Simulation summary

Within r²SCAN, an In atom (bonded to 5 O; 3.75 Å from the defect) at an O vacancy holding one H (charge +1; as H on metal; the missing O was bonded to 2 In and 1 Ga; nearest metals Ga at 1.7 Å, In at 2.1 Å, In at 2.8 Å, Ga at 3.1 Å and Ga at 3.2 Å) in amorphous indium gallium oxide with an atomic In:Ga ratio of 1:1 (remark: such values missed their lab check, which had only other elements; a learned potential made the glass) is found to have a ¹¹⁵In nuclear quadrupole coupling constant (C_Q) of -164 MHz and an EFG tensor asymmetry of 0.67.

Within r2SCAN+rVV10, dicarbonyl(cyclopentadienyl)(ethyl)ruthenium adsorbed on a full inhibitor layer of (dimethylamino)trimethylsilane (bound by SiMe3(NMe2) + H* → SiC3H9* + C2H7N; 2.8 per nm²), less one molecule per cell, on amorphous SiO$_2$ surface with an OH density of 4.1 nm⁻² (1.45 nm² periodic slab model) (remark: not checked against measurements; one patch of a glass that a learned potential made; the slab has a lower form) is found to have an adsorption energy of the intact molecule, negative when bound of -0.70 eV.